- AlInN2 in P2/m, P2/m order with 67% unlike pairs: PET-OMAD-S (machine-learned potential) relative energy taking the Pm atomic ordering with 44% unlike-species pairs as zero 114.0 meV per atom
- In₂PAs in No. 6, ordered, space group Pm, 56% unlike pairs: TPSS (remark: doubtful: it includes the strain energy of another functional's geometry) relative energy taking the Pm atomic ordering with 44% unlike-species pairs as zero -1.696 meV per atom
- Ge₄SSe₂Te in No. 6, ordered, space group Pm, 67% unlike pairs: r2SCAN+rVV10 relative energy taking the Pm atomic ordering with 44% unlike-species pairs as zero -0.686 meV per atom
- GaAlP₂ in No. 6, ordered, space group Pm, 56% unlike pairs: GGA-PBE (remark: doubtful: it includes the strain energy of another functional's geometry) relative energy taking the Pm atomic ordering with 44% unlike-species pairs as zero 0.508 meV per atom